InGaZnO₄ (indium gallium zinc oxide) in #10, O self-interstitial neighboring an O self-interstitial (Oᵢ–Oᵢ), ordered cations, spin moment of 1 μB in the +1 charge state and 0 μB in the 0 charge state | HSE (remark: one charge is never the lowest (negative U); the pair isn't bound at some charges; such values missed their lab check) | lattice relaxation energy in charge state 0, starting from the relaxed structure of charge state +1 1.76 eV
α-quartz SiO2 in P3221, Sn on Si's site next to interstitial H, net spin 1 μB at charge 0 and 0 μB at charge -1 | HISS (remark: it has rearranged away from the named sites; such values missed their lab check) | lattice relaxation energy in charge state 0, starting from the relaxed structure of charge state -1 1.53 eV | Huang–Rhys factor for lattice relaxation after the charge-state change -1 → 0, evaluated in charge state 0 45 | accepting-mode phonon energy ħΩ for charge state 0, along the 0/-1 configuration coordinate 29 meV | lattice relaxation energy in charge state -1, starting from the relaxed structure of charge state 0 1.96 eV | Huang–Rhys factor for lattice relaxation after the charge-state change 0 → -1, evaluated in charge state -1 58 | accepting-mode phonon energy ħΩ for charge state -1, along the 0/-1 configuration coordinate 30 meV
alpha-Al₂O₃ in #167, C substituting for O neighboring a vacancy on the O sublattice (CO–VO), total magnetization (μB): 0 for q = +2, 1 for q = +1, metastable minimum for q = +1 | HISS (remark: it has rearranged away from the named sites; a lower electronic state was found; such values missed their lab check) | lattice relaxation energy in charge state +2, starting from the relaxed structure of charge state +1 2.18 eV | Huang–Rhys factor for lattice relaxation after the charge-state change +1 → +2, evaluated in charge state +2 37 | accepting-mode phonon energy ħΩ for charge state +2, along the +2/+1 configuration coordinate 54 meV | lattice relaxation energy in charge state +1, starting from the relaxed structure of charge state +2 3.39 eV | Huang–Rhys factor for lattice relaxation after the charge-state change +2 → +1, evaluated in charge state +1 62 | accepting-mode phonon energy ħΩ for charge state +1, along the +2/+1 configuration coordinate 51 meV
c-BN, N-on-B antisite defect (NB), net spin moment: 1 μB for charge +1, 0 μB for charge 0 | r²SCAN (remark: such values missed their lab check) | lattice relaxation energy in charge state +1, starting from the relaxed structure of charge state 0 0.94 eV | Huang–Rhys factor for lattice relaxation after the charge-state change 0 → +1, evaluated in charge state +1 9.7 | accepting-mode phonon energy ħΩ for charge state +1, along the +1/0 configuration coordinate 90 meV | lattice relaxation energy in charge state 0, starting from the relaxed structure of charge state +1 0.89 eV | Huang–Rhys factor for lattice relaxation after the charge-state change +1 → 0, evaluated in charge state 0 11 | accepting-mode phonon energy ħΩ for charge state 0, along the +1/0 configuration coordinate 77 meV
zinc-blende InP in F-43m, Ag on In's site, net spin 1 μB at charge -1 and 0 μB at charge -2 | HSE (remark: such values missed their lab check) | lattice relaxation energy in charge state -1, starting from the relaxed structure of charge state -2 0.12 eV | Huang–Rhys factor for lattice relaxation after the charge-state change -2 → -1, evaluated in charge state -1 8.3 | accepting-mode phonon energy ħΩ for charge state -1, along the -1/-2 configuration coordinate 12 meV | lattice relaxation energy in charge state -2, starting from the relaxed structure of charge state -1 0.13 eV | Huang–Rhys factor for lattice relaxation after the charge-state change -1 → -2, evaluated in charge state -2 8.8 | accepting-mode phonon energy ħΩ for charge state -2, along the -1/-2 configuration coordinate 13 meV
AlN (aluminum nitride), Al-on-N antisite defect (AlN), total magnetization (μB): 1 for q = +3, 0 for q = +2, metastable minimum for q = +2 | r²SCAN (remark: one charge is never the lowest (negative U); such values missed their lab check) | lattice relaxation energy in charge state +3, starting from the relaxed structure of charge state +2 0.82 eV | Huang–Rhys factor for lattice relaxation after the charge-state change +2 → +3, evaluated in charge state +3 17 | accepting-mode phonon energy ħΩ for charge state +3, along the +3/+2 configuration coordinate 41 meV | lattice relaxation energy in charge state +2, starting from the relaxed structure of charge state +3 0.84 eV | Huang–Rhys factor for lattice relaxation after the charge-state change +3 → +2, evaluated in charge state +2 17 | accepting-mode phonon energy ħΩ for charge state +2, along the +3/+2 configuration coordinate 43 meV
C in #227, substitutional S impurity (SC), net spin moment: 0 μB for charge +2, 1 μB for charge +1 | r²SCAN (remark: such values missed their lab check) | lattice relaxation energy in charge state +2, starting from the relaxed structure of charge state +1 0.50 eV | Huang–Rhys factor for lattice relaxation after the charge-state change +1 → +2, evaluated in charge state +2 6.8 | accepting-mode phonon energy ħΩ for charge state +2, along the +2/+1 configuration coordinate 74 meV | lattice relaxation energy in charge state +1, starting from the relaxed structure of charge state +2 0.39 eV | Huang–Rhys factor for lattice relaxation after the charge-state change +2 → +1, evaluated in charge state +1 6.1 | accepting-mode phonon energy ħΩ for charge state +1, along the +2/+1 configuration coordinate 64 meV
cubic Y2O3 in Ia-3, vanadium (V, which isn't a vacancy) on Y's site, on the Y site with 6 O neighbours at a mean 2.28 Å, net spin 0 μB at charge +2 and 1 μB at charge +1 | DD-r2SCAN (remark: such values missed their lab check) | lattice relaxation energy in charge state +2, starting from the relaxed structure of charge state +1 1.35 eV | Huang–Rhys factor for lattice relaxation after the charge-state change +1 → +2, evaluated in charge state +2 35 | accepting-mode phonon energy ħΩ for charge state +2, along the +2/+1 configuration coordinate 35 meV | lattice relaxation energy in charge state +1, starting from the relaxed structure of charge state +2 1.52 eV | Huang–Rhys factor for lattice relaxation after the charge-state change +2 → +1, evaluated in charge state +1 48 | accepting-mode phonon energy ħΩ for charge state +1, along the +2/+1 configuration coordinate 28 meV
Si, substitutional Au impurity neighboring Li at an interstitial site (Au_{Si}–Liᵢ), net spin moment: 2 μB for charge 0, 1 μB for charge -1 | HISS (remark: the spin is unsure; such values missed their lab check) | lattice relaxation energy in charge state 0, starting from the relaxed structure of charge state -1 0.12 eV | Huang–Rhys factor for lattice relaxation after the charge-state change -1 → 0, evaluated in charge state 0 6.9 | accepting-mode phonon energy ħΩ for charge state 0, along the 0/-1 configuration coordinate 18 meV | lattice relaxation energy in charge state -1, starting from the relaxed structure of charge state 0 0.12 eV | Huang–Rhys factor for lattice relaxation after the charge-state change 0 → -1, evaluated in charge state -1 6.7 | accepting-mode phonon energy ħΩ for charge state -1, along the 0/-1 configuration coordinate 18 meV
HfZrO₄ (hafnium zirconium oxide) in #7, Y substituting for Zr (YZr), net spin moment: 2 μB for charge +1, 1 μB for charge 0 | HSE (remark: the same atoms are lower as another defect; from an extrapolated curve; such values missed their lab check) | lattice relaxation energy in charge state +1, starting from the relaxed structure of charge state 0 0.96 eV | Huang–Rhys factor for lattice relaxation after the charge-state change 0 → +1, evaluated in charge state +1 27
GaN (gallium nitride), Al substituting for Ga neighboring a vacancy on the Ga sublattice (AlGa–VGa), net spin moment: 1 μB for charge -2, 0 μB for charge -3 | HSE (remark: such values missed their lab check) | lattice relaxation energy in charge state -2, starting from the relaxed structure of charge state -3 0.56 eV | Huang–Rhys factor for lattice relaxation after the charge-state change -3 → -2, evaluated in charge state -2 13 | accepting-mode phonon energy ħΩ for charge state -2, along the -2/-3 configuration coordinate 37 meV | lattice relaxation energy in charge state -3, starting from the relaxed structure of charge state -2 0.65 eV | Huang–Rhys factor for lattice relaxation after the charge-state change -2 → -3, evaluated in charge state -3 14 | accepting-mode phonon energy ħΩ for charge state -3, along the -2/-3 configuration coordinate 41 meV
tetragonal SrTiO₃, Ru substituting for Ti (RuTi), net spin moment: 1 μB for charge -1, 0 μB for charge -2 | DD-r2SCAN (remark: depends on the cell's size; may include a distortion of the host itself; such values missed their lab check) | lattice relaxation energy in charge state -1, starting from the relaxed structure of charge state -2 0.64 eV | Huang–Rhys factor for lattice relaxation after the charge-state change -2 → -1, evaluated in charge state -1 12 | accepting-mode phonon energy ħΩ for charge state -1, along the -1/-2 configuration coordinate 38 meV | lattice relaxation energy in charge state -2, starting from the relaxed structure of charge state -1 0.63 eV | Huang–Rhys factor for lattice relaxation after the charge-state change -1 → -2, evaluated in charge state -2 12 | accepting-mode phonon energy ħΩ for charge state -2, along the -1/-2 configuration coordinate 38 meV
bixbyite In₂O₃, N substituting for O neighboring a vacancy on the O sublattice (NO–VO), total magnetization (μB): 0 for q = +3, 1 for q = +2, metastable minimum for q = +2 | DD-r2SCAN (remark: one charge is never the lowest (negative U); the pair isn't bound at some charges; such values missed their lab check) | lattice relaxation energy in charge state +3, starting from the relaxed structure of charge state +2 0.68 eV | Huang–Rhys factor for lattice relaxation after the charge-state change +2 → +3, evaluated in charge state +3 23 | accepting-mode phonon energy ħΩ for charge state +3, along the +3/+2 configuration coordinate 23 meV | accepting-mode phonon energy ħΩ for charge state +2, along the +3/+2 configuration coordinate 18 meV
rhombohedral perovskite LaAlO₃, N substituting for O (NO), total magnetization (μB): 0 for q = +3, 1 for q = +2, metastable minimum for q = +3 | HSE (remark: a lower electronic state was found; one charge is never the lowest (negative U); from an extrapolated curve; such values missed their lab check) | lattice relaxation energy in charge state +2, starting from the relaxed structure of charge state +3 5.29 eV
β-Si₃N₄, Tc substituting for Si (TcSi), total magnetization (μB): 2 for q = -3, 3 for q = -4, metastable minimum for q = -3 | HISS (remark: one charge is never the lowest (negative U); an unsure charge correction; such values missed their lab check) | lattice relaxation energy in charge state -3, starting from the relaxed structure of charge state -4 1.42 eV | lattice relaxation energy in charge state -4, starting from the relaxed structure of charge state -3 1.40 eV
4H-SiC in P63mc, Al on C's site, on the quasi-cubic site of C, net spin 1 μB at charge +4 and 2 μB at charge +3 | HSE (remark: it has rearranged away from the named sites; the spin is unsure; such values missed their lab check) | lattice relaxation energy in charge state +4, starting from the relaxed structure of charge state +3 0.82 eV | lattice relaxation energy in charge state +3, starting from the relaxed structure of charge state +4 1.06 eV
GaAs (gallium arsenide), Si substituting for As neighboring a vacancy on the Ga sublattice (SiAs–VGa), net spin moment: 0 μB for charge 0, 1 μB for charge -1 | r²SCAN (remark: it has rearranged away from the named sites; the same atoms are lower as another defect; one charge is never the lowest (negative U); from an extrapolated curve; such values missed their lab check) | lattice relaxation energy in charge state 0, starting from the relaxed structure of charge state -1 0.36 eV
monoclinic ZrO₂ in #14, N at an interstitial site (Nᵢ), total magnetization (μB): 1 for q = +4, 0 for q = +3, metastable minimum for q = +4 | HSE (remark: one charge is never the lowest (negative U); from an extrapolated curve; such values missed their lab check) | lattice relaxation energy in charge state +4, starting from the relaxed structure of charge state +3 1.03 eV | Huang–Rhys factor for lattice relaxation after the charge-state change +3 → +4, evaluated in charge state +4 27
HfSiO4 in I41/amd, Ti on Hf's site, net spin 0 μB at charge 0 and 1 μB at charge -1 | DD-r2SCAN (remark: such values missed their lab check) | lattice relaxation energy in charge state 0, starting from the relaxed structure of charge state -1 1.00 eV | Huang–Rhys factor for lattice relaxation after the charge-state change -1 → 0, evaluated in charge state 0 17 | accepting-mode phonon energy ħΩ for charge state 0, along the 0/-1 configuration coordinate 49 meV | lattice relaxation energy in charge state -1, starting from the relaxed structure of charge state 0 1.03 eV | Huang–Rhys factor for lattice relaxation after the charge-state change 0 → -1, evaluated in charge state -1 18 | accepting-mode phonon energy ħΩ for charge state -1, along the 0/-1 configuration coordinate 49 meV
rutile GeO2 in P42/mnm, N on O's site, net spin 0 μB at charge +5 and 1 μB at charge +4, in a metastable form at charge +4 | r²SCAN (remark: it has rearranged away from the named sites; the same atoms are lower as another defect; an unsure charge correction; such values missed their lab check) | lattice relaxation energy in charge state +5, starting from the relaxed structure of charge state +4 1.24 eV | Huang–Rhys factor for lattice relaxation after the charge-state change +4 → +5, evaluated in charge state +5 28 | accepting-mode phonon energy ħΩ for charge state +5, along the +5/+4 configuration coordinate 38 meV | accepting-mode phonon energy ħΩ for charge state +4, along the +5/+4 configuration coordinate 37 meV
monoclinic HfO2 in P21/c, La on Hf's site next to interstitial Cu, net spin 1 μB at charge +1 and 0 μB at charge 0 | DD-r2SCAN (remark: such values missed their lab check) | lattice relaxation energy in charge state +1, starting from the relaxed structure of charge state 0 1.87 eV | lattice relaxation energy in charge state 0, starting from the relaxed structure of charge state +1 1.48 eV
CdTe (cadmium telluride), Os substituting for Cd (OsCd), net spin moment: 2 μB for charge 0, 3 μB for charge -1 | HSE (remark: the spin is unsure; a lower electronic state was found; such values missed their lab check) | lattice relaxation energy in charge state 0, starting from the relaxed structure of charge state -1 0.21 eV | Huang–Rhys factor for lattice relaxation after the charge-state change -1 → 0, evaluated in charge state 0 23 | accepting-mode phonon energy ħΩ for charge state 0, along the 0/-1 configuration coordinate 8 meV | lattice relaxation energy in charge state -1, starting from the relaxed structure of charge state 0 0.22 eV | Huang–Rhys factor for lattice relaxation after the charge-state change 0 → -1, evaluated in charge state -1 23 | accepting-mode phonon energy ħΩ for charge state -1, along the 0/-1 configuration coordinate 9 meV
beta-Ga₂O₃ in #12, vacancy on the Ga sublattice neighboring H at an interstitial site (V_{Ga}–Hᵢ), at the Ga site with 4 O neighbors (average distance 1.84 Å), spin moment 1 μB in the -1 charge state and 0 μB in the -2 charge state, with the -2 charge state in a metastable structure | HISS (remark: such values missed their lab check) | lattice relaxation energy in charge state -1, starting from the relaxed structure of charge state -2 1.40 eV | Huang–Rhys factor for lattice relaxation after the charge-state change -2 → -1, evaluated in charge state -1 33 | accepting-mode phonon energy ħΩ for charge state -1, along the -1/-2 configuration coordinate 37 meV | lattice relaxation energy in charge state -2, starting from the relaxed structure of charge state -1 1.43 eV | Huang–Rhys factor for lattice relaxation after the charge-state change -1 → -2, evaluated in charge state -2 31 | accepting-mode phonon energy ħΩ for charge state -2, along the -1/-2 configuration coordinate 41 meV
rutile TiO2 in P42/mnm, Ru on Ti's site, net spin 1 μB at charge +3 and 2 μB at charge +2 | r²SCAN (remark: depends on the cell's size; from an extrapolated curve; such values missed their lab check) | lattice relaxation energy in charge state +3, starting from the relaxed structure of charge state +2 0.52 eV | Huang–Rhys factor for lattice relaxation after the charge-state change +2 → +3, evaluated in charge state +3 14
ceria (CeO₂) in #225, vacancy on the O sublattice (VO), net spin moment: 0 μB for charge +2, 1 μB for charge +1 | DD-r2SCAN (remark: such values missed their lab check) | lattice relaxation energy in charge state +2, starting from the relaxed structure of charge state +1 0.69 eV | Huang–Rhys factor for lattice relaxation after the charge-state change +1 → +2, evaluated in charge state +2 11 | accepting-mode phonon energy ħΩ for charge state +2, along the +2/+1 configuration coordinate 58 meV | accepting-mode phonon energy ħΩ for charge state +1, along the +2/+1 configuration coordinate 46 meV | emission FWHM at 0 K for hole capture in charge state +1 0.50 eV
cassiterite (SnO₂), Cd substituting for Sn (CdSn), total magnetization (μB): 3 for q = +1, 2 for q = 0, metastable minimum for q = 0 | HISS (remark: such values missed their lab check) | lattice relaxation energy in charge state +1, starting from the relaxed structure of charge state 0 0.66 eV | Huang–Rhys factor for lattice relaxation after the charge-state change 0 → +1, evaluated in charge state +1 12 | accepting-mode phonon energy ħΩ for charge state +1, along the +1/0 configuration coordinate 45 meV | lattice relaxation energy in charge state 0, starting from the relaxed structure of charge state +1 0.74 eV | Huang–Rhys factor for lattice relaxation after the charge-state change +1 → 0, evaluated in charge state 0 13 | accepting-mode phonon energy ħΩ for charge state 0, along the +1/0 configuration coordinate 48 meV
bromellite (BeO), vacancy on the O sublattice (VO), net spin moment: 0 μB for charge +2, 1 μB for charge +1 | HISS (remark: such values missed their lab check) | lattice relaxation energy in charge state +2, starting from the relaxed structure of charge state +1 2.12 eV | Huang–Rhys factor for lattice relaxation after the charge-state change +1 → +2, evaluated in charge state +2 31 | accepting-mode phonon energy ħΩ for charge state +2, along the +2/+1 configuration coordinate 63 meV | lattice relaxation energy in charge state +1, starting from the relaxed structure of charge state +2 2.09 eV | Huang–Rhys factor for lattice relaxation after the charge-state change +2 → +1, evaluated in charge state +1 26 | accepting-mode phonon energy ħΩ for charge state +1, along the +2/+1 configuration coordinate 73 meV
MgO in Fm-3m, C on O's site, net spin 0 μB at charge +6 and 1 μB at charge +5 | DD-r2SCAN (remark: it has rearranged away from the named sites; one charge is never the lowest (negative U); an unsure charge correction; such values missed their lab check) | lattice relaxation energy in charge state +6, starting from the relaxed structure of charge state +5 2.54 eV | Huang–Rhys factor for lattice relaxation after the charge-state change +5 → +6, evaluated in charge state +6 36 | accepting-mode phonon energy ħΩ for charge state +6, along the +6/+5 configuration coordinate 68 meV | lattice relaxation energy in charge state +5, starting from the relaxed structure of charge state +6 2.32 eV | Huang–Rhys factor for lattice relaxation after the charge-state change +6 → +5, evaluated in charge state +5 30 | accepting-mode phonon energy ħΩ for charge state +5, along the +6/+5 configuration coordinate 75 meV
A-La₂O₃, Cu substituting for La (CuLa), net spin moment: 1 μB for charge -1, 0 μB for charge -2 | r²SCAN (remark: it has rearranged away from the named sites; such values missed their lab check) | lattice relaxation energy in charge state -1, starting from the relaxed structure of charge state -2 1.44 eV | lattice relaxation energy in charge state -2, starting from the relaxed structure of charge state -1 1.83 eV
Ge, substitutional Bi impurity neighboring a substitutional C impurity (BiGe–CGe), net spin moment: 0 μB for charge +1, 1 μB for charge 0 | r²SCAN (remark: such values missed their lab check) | lattice relaxation energy in charge state +1, starting from the relaxed structure of charge state 0 0.24 eV | Huang–Rhys factor for lattice relaxation after the charge-state change 0 → +1, evaluated in charge state +1 14 | accepting-mode phonon energy ħΩ for charge state +1, along the +1/0 configuration coordinate 18 meV | accepting-mode phonon energy ħΩ for charge state 0, along the +1/0 configuration coordinate 11 meV
ZnTe (zinc telluride), H at an interstitial site (Hᵢ), net spin moment: 1 μB for charge 0, 0 μB for charge -1 | DD-r2SCAN (remark: one charge is never the lowest (negative U); such values missed their lab check) | lattice relaxation energy in charge state -1, starting from the relaxed structure of charge state 0 1.75 eV
α-CaF₂, H at an interstitial site (Hᵢ), net spin moment: 0 μB for charge +1, 1 μB for charge 0 | HISS (remark: one charge is never the lowest (negative U); from an extrapolated curve; such values missed their lab check) | lattice relaxation energy in charge state 0, starting from the relaxed structure of charge state +1 7.15 eV